First-principles data

1. monoclinic HfO2 in P21/c, S on O's site next to Ta on Hf's site, charge 0, spin 1/2, on the O site with 3 Hf at a mean 2.08 Å, about C1 symmetry, nucleus: S with 1 Ta at 2.32 Å, 2 Hf at 2.38 to 2.53 Å and 1 O at 2.66 Å, part of the defect, 2.32 Å from the atom with the most spin: PBEsol on HSE06 geometries (remark: the isotropic part lacks core polarization) isotropic ³³S hyperfine constant -5.71 MHz, ³³S axial hyperfine coupling constant b (where A∥ = a + 2b) 1.30 MHz
2. 4H-silicon carbide, S-for-C substitution paired with a vanadium-for-Si substitution, 4H polytype, charge +2, spin 1/2, on the quasi-cubic site of C and the quasi-cubic site of Si, about Cs symmetry, nucleus: S with 3 Si at 2.19 to 2.20 Å and 1 V at 2.38 Å, part of the defect, 2.38 Å from the atom with the most spin: HSE06 (remark: the isotropic part lacks core polarization) isotropic ³³S hyperfine constant -9.37 MHz, ³³S axial hyperfine coupling constant b (where A∥ = a + 2b) -0.64 MHz